Compound	Symmetry	Case	Theory	Remark	Result
an adlayer of atomic N on Si-terminated C54-TiSi2(111)	-	1.36 nm² cell	optB88-vdW//rev-vdW-DF2	not checked against measurements	mean formation energy per adsorbate (0.7 per nm², against N2(g)) -1.26 eV; mean formation energy per adsorbate (2.2 per nm², against N2(g)) -1.37 eV; mean formation energy per adsorbate (4.4 per nm², against N2(g)) -1.41 eV
CuAl2	I4/mcm	Li migration by the vacancy mechanism, on Al's site, paired with a vacancy of Al, rich limits set by the pure elements or spontaneous vacancies, ignoring other compounds	RPBE on r²SCAN geometries	the same calculation in r2SCAN missed its lab check; an upper bound; diffusion in real samples may be far faster	activation energy of diffusion with equilibrium vacancies (Cu-rich) 1.52 eV; activation energy of diffusion with equilibrium vacancies (Al-rich) 1.75 eV
amorphous SiO2 with 4.1 OH per nm²	-	Cl atom (bonded to In; one of 2 alike) of intact adsorbed InCl3, coverage 0.69 per nm²	r²SCAN on r²SCAN+rVV10 geometries	one small patch, and a learned potential made the glass; the surface is metastable, as it has a lower form	Bader charge of Cl (ground state) -0.55 e; Bader charge of Cl (with the core hole, counting its charge) 0.14 e; adsorbate's gain of Bader electrons with the core hole (which overstates the charge transfer) 0.08
aqueous cleavage of the Si-O bond of Si(CH3)3-OSi(OH)3 (a cluster model of a silylated oxide or low-k film) by NH3	-	reactants plus 3 explicit H2O, etchant conc. 1 M, direct non-adduct route	PBE0-D3(BJ)/SMD//B3LYP-D4	this method missed its lab check	Gibbs energy of the reactant complex relative to the separated reactants (25 °C) 21.1 kJ/mol; Gibbs energy of the transition state relative to the separated reactants (Si-N forms and Si-O breaks, 25 °C) 107.6 kJ/mol; Gibbs energy of the product complex relative to the separated reactants (25 °C) 70.0 kJ/mol
α-Al2O3	-	chromium dopant on an aluminum site, net spin moment: 2 μB for charge +1, 3 μB for charge 0	HISS	-	mass-weighted displacement ΔQ between the charge states (+1/0) 0.96 amu^½ Å; largest displacement of an atom between the charge states (+1/0) 0.09 Å
indium zinc oxide (amorphous, 5 In per 1 Zn)	-	In atom (bonded to 5 O at 2.04 to 2.56 Å), quenched structure 1, no defects	HSE06 on r²SCAN geometries	such values missed their lab check, which had only other elements; a learned potential made the glass	quadrupole coupling C_Q of ¹¹⁵In 361 MHz
InP	F-43m	As on P's site at the intrinsic stacking fault on (111), in the q = 0 charge state	r²SCAN (VASP)	not checked against measurements	segregation energy (on the site nearest the fault plane, negative if bound) 0.000 eV; segregation energy (on the lowest site near the fault, negative if bound) -0.001 eV
process e⁻ + Al(OH2) → Al⁻ + H2O (DEA, gas phase)	-	-	B2GP-PLYP-D3(BJ)//ωB97X-D3(BJ)	not checked against measurements; a structure keeps a stray imaginary mode; the neutral has a lower form	thermochemical threshold energy at 0 K 0.00 eV
reaction 3/4 Ni2Si(s) + SiH3Cl(g) → 3/2 NiSi(s) + 1/4 SiCl4(g) + 3/2 H2(g)	-	-	optB88-vdW//rev-vdW-DF2	not checked against measurements	electronic reaction energy -0.39 eV; reaction free energy with each gas at 1 bar (200 °C) -0.70 eV; reaction free energy with each gas at 1 bar (300 °C) -0.75 eV; reaction free energy with each gas at 1 bar (400 °C) -0.81 eV
an extra Ru atom in amorphous HfO2	-	charge 0, mean over cells	HSE06 on r²SCAN geometries	not checked against measurements; a learned potential made the glass; a lower path may be missing	barrier to migrate 10 Å from its lowest site 3.21 eV
amorphous InGaZnO4 generated with a cooling rate of 270 K/ps	-	O atom (bonded to 1 In and 3 Zn; 3.28 Å from the defect) at an O vacancy holding two H (charge +2; as one H on metal and a hydroxyl; the missing O was bonded to 2 In and 1 Ga; nearest metals Ga at 1.8 Å, In at 2.4 Å, Zn at 2.9 Å, In at 3.0 Å and In at 3.7 Å)	HSE06 on r²SCAN geometries	such values missed their lab check; a learned potential made the glass	quadrupole coupling C_Q of ¹⁷O -3.18 MHz
gaseous SnMe(NMe2)3	-	name: tris(dimethylamido)(methyl)tin	binary-encounter-Bethe (BEB) theory on Hartree-Fock orbitals with an ωB97M-V threshold	not checked against measurements	peak total electron-impact ionization cross section 29.9 Å²; electron energy at the peak of the ionization cross section 74 eV
gas-phase dissociative ionization e⁻ + Zn(OSiMe3) → Zn⁺ + OSiMe3 + 2 e⁻	-	-	r²SCAN-D4//ωB97X-D3(BJ)	not checked against measurements	thermochemical threshold energy at 0 K 11.48 eV
the aqueous equilibrium [Hf(HO2)(O2)(OH)3(H2O)]²⁻ + H2O2 ⇌ [Hf(HO2)2(O2)(OH)2]²⁻ + 2 H2O	-	ligand, in any protonation state: peroxide	ωB97M-V/SMD//B3LYP-D4 with 12 explicit outer waters	not checked against measurements, and ωB97M-V/SMD's mean absolute error on binding constants is 1.8 log units	log10 of the equilibrium constant at 25 °C 1.8; standard Gibbs energy of reaction at 25 °C -10.4 kJ/mol
Ta2O5 in the amorphous state	-	reaction Ta-O + H2O → Ta-OH + H-O of one molecule with one Ta-O bond, attack on Ta bonded to 6 O, cleaving one typical 2.05 Å bond to O that links 3 Ta, at 108° and 124° to that bond	r²SCAN+rVV10	not checked against measurements; a learned potential made the glass; other bonds change too; the search is unsure in glasses with a metal	energy of the molecule beside the bond before it reacts (relative to the free gas and the empty glass) 0.15 eV
gas-phase dissociative ionization e⁻ + HfCpF3 → HfCpF2 + F⁺ + 2 e⁻	-	-	r²SCAN-D4//ωB97X-D3(BJ)	not checked against measurements	thermochemical threshold energy at 0 K 24.25 eV
gas-phase reaction BMe3(NCMe) → BMe3 + MeCN	-	NCMe: acetonitrile	PBE0-D3(BJ)	this method missed its lab check	bond dissociation enthalpy at 298 K 24.9 kJ/mol; reaction entropy at 298 K and 1 bar 170 J/(mol K)
a free-standing (100) film of 8 cation layers cut from brookite (Pbca) TiO2	-	indexed on a 9.2 × 5.4 × 5.1 Å cell, bare	LDA on r²SCAN+rVV10 geometries	not checked against measurements	surface energy (mean of both faces) 1.21 J/m²; magnitude of the difference between its faces' vacuum levels 0.02 eV
aqueous conversion of [FeCl(H2O)5]⁺ (octahedral, quintet) to [FeCl(H2O)4]⁺ (trigonal bipyramidal, quintet)	-	balanced with H2O(l)	r²SCAN-D4/SMD//B3LYP-D4 with no outer waters	not checked against measurements	standard Gibbs energy change at 25 °C 9.2 kJ/mol
stepped 4H-SiC(000-1) (bilayer steps, H-covered)	-	band of the bend of SiH bonded to three C (4 modes per cell) at the reacting site before the step H* + H* → H2(g) (at two neighbouring atoms of a step's edge (Si-H and Si-H); with very narrow terraces), cell area 2.6 nm²	r²SCAN+rVV10	less sure, as it couples to atoms that were held	harmonic wavenumber (intensity-weighted mean) 811 cm-1; harmonic wavenumber with D in place of H 603 cm-1
beta-Si3N4	-	nitrogen vacancy neighboring a silicon-on-nitrogen antisite defect, charge +1, spin 1/2, on the N site with 3 Si at a mean 1.73 Å and the N site with 3 Si at a mean 1.74 Å, about C1 symmetry, nucleus: Si with 1 N at 1.94 Å and 3 Si at 2.17 to 2.22 Å, part of the defect, 3.6 Å from the atom with the most spin	HSE06 hybrid DFT	the isotropic part lacks core polarization	principal ²⁹Si hyperfine value (smallest in size) 9.46 MHz; principal ²⁹Si hyperfine value (middle in size) 10.8 MHz; principal ²⁹Si hyperfine value (largest in size) 13.1 MHz
gas-phase reaction HfCl3(OSiH3) → HfCl3 + OSiH3	-	-	a collision-limit estimate on CCSD(T)//PBE0-D3(BJ)	not checked against measurements	log10 of an upper bound on the high-pressure rate constant in s⁻¹ (200 °C) -47.1; log10 of an upper bound on the high-pressure rate constant in s⁻¹ (300 °C) -35.6; log10 of an upper bound on the high-pressure rate constant in s⁻¹ (400 °C) -27.5
MoO2Cl(ads) on hex. MoSi2(10-11) (Si-term.)	-	-	optB88-vdW//rev-vdW-DF2	the same calculation in rev-vdW-DF2 missed its lab check	adsorption energy (negative if bound) -4.78 eV; formation energy (against Mo(s), HCl(g), H2O(g) and H2(g)) -3.31 eV
Ge	Fd-3m	interstitial Cu at the coherent twin boundary on (111), charge +1, relative to its lowest site in the bulk	r²SCAN (VASP)	not checked against measurements	site energy (0.0 Å from the fault's middle, beside 6 Ge, the lower of its 2 distinct values) -0.043 eV; site energy (0.0 Å from the fault's middle, beside 6 Ge, the higher of its 2 distinct values) 0.193 eV; site energy (1.6 Å from the fault's middle, beside 6 Ge) -0.072 eV; site energy (2.9 Å from the fault's middle, beside 4 Ge) 0.028 eV; site energy (3.3 Å from the fault's middle, beside 6 Ge) -0.033 eV; site energy (3.6 Å from the fault's middle, beside 4 Ge) 0.042 eV
gas-phase dissociative electron attachment e⁻ + SiCpH2 → SiCpH + H⁻	-	-	r²SCAN-D4//ωB97X-D3(BJ)	not checked against measurements	thermochemical threshold energy at 0 K 1.67 eV
2H-WSe2	-	bromine dopant on a selenium site, best-case growth conditions for incorporation, μ_Br = -1.08 eV and μ_Se = -0.92 eV with the elemental standard states as zero	r²SCAN+rVV10 with HSE06 band edges	not checked against measurements	formation energy with Fermi level at valence band top (charge +1) 0.81 eV; formation energy with Fermi level at valence band top (charge -1) 3.59 eV; formation energy with Fermi level in mid gap 1.56 eV
TiRuP	P-62m	r2SCAN structure	HSE06 hybrid DFT	-	mean Fermi velocity 3.08 ×10⁵ m/s
gas-phase dissociative ionization e⁻ + Ga(tBu)2 → Ga(tBu) + tBu⁺ + 2 e⁻	-	-	PBE0-D3(BJ)//ωB97X-D3(BJ)	not checked against measurements	thermochemical threshold energy at 0 K 7.69 eV
conversion of [Hf(OH)2(H2O)6]²⁺ to [Hf(C6H5O2)(OH)(H2O)5]²⁺ in water with uptake of one C6H6O2 and loss of 2 H2O	-	ligand, in any protonation state: catecholate	ωB97M-V/C-PCM//B3LYP-D4 with no outer waters	not checked against measurements, and ωB97M-V/SMD's mean absolute error on binding constants is 8.1 log units	log10 of the equilibrium constant at 25 °C 3.2
amorphous In-Ga-Zn oxide (In:Ga:Zn = 3:1:2)	-	O atom (bonded to 3 In and 1 Ga at 1.87 to 2.49 Å), defect-free, quenched sample 4	HSE06 on r²SCAN geometries	such values missed their lab check; a learned potential made the glass	quadrupole coupling C_Q of ¹⁷O -3.35 MHz
amorphous Ga-Zn oxide (Ga:Zn = 1:2)	-	O atom (bonded to 4 Zn; 3.11 Å from the defect) at an O vacancy (charge +2; the missing O was bonded to 4 Zn; nearest metals Zn at 2.1 Å, Zn at 2.4 Å, Zn at 2.5 Å, Zn at 2.9 Å and Ga at 3.0 Å)	HSE06 on r²SCAN geometries	such values missed their lab check; a learned potential made the glass; includes a lasting rearrangement of the glass; the sign means little, as η is near 1	quadrupole coupling C_Q of ¹⁷O -2.32 MHz
zircon-type HfSiO4	-	silicon vacancy, charge +1, spin 3/2, about Cs symmetry, nucleus: O with 1 O at 1.31 Å and 2 Hf at 2.21 to 2.84 Å, 6.54 Å from the atom with the most spin	r²SCAN on HSE06 geometries	this charge is never the stable one; a lower, rearranged state exists; the state is in doubt; the ground state is unsure; the sign means little, as η is near 1	quadrupole coupling eQVzz/h of ¹⁷O -14.2 MHz